DFT results

cubic dicopper sulfide | PET-OMat-S+D3(BJ) (machine-learned potential) | longitudinal sound velocity v_l (polycrystalline) 5.035 km s⁻¹ | speed of sound (shear waves, polycrystal) 2.038 km s⁻¹ | θ_D from the mean sound velocity 287.6 K [experiment: Debye temperature 145 K (superionic cubic)]